Computed values

1. Ag GB diffusion in fcc Cu (along the Σ3(111)[1-10] STGB): r²SCAN (remark: this method missed its lab check) energy of the substitutional Ag above the most stable state of Ag there 0.00 eV, energy of the pair of substitutional Ag and a vacancy on Cu sites above the most stable state of Ag there 1.00 eV
2. Ag diffusion along the coincidence interface of Cu(111) with N-terminated wurtzite AlN(000-1), matched at 13:9 surface cells, rotated by 13.9°, AlN strained by -2.2% and -2.2%: GGA-PBEsol (remark: the same calculation in r2SCAN missed its lab check; an idealized interface; the cell's two interfaces act on each other across the thin layer) energy of the substitutional Ag above the most stable state of Ag there 0.04 eV, energy of the pair of substitutional Ag and a vacancy on Cu sites above the most stable state of Ag there 0.47 eV, energy of the Ag interstitial or interstitialcy above the most stable state of Ag there 0.00 eV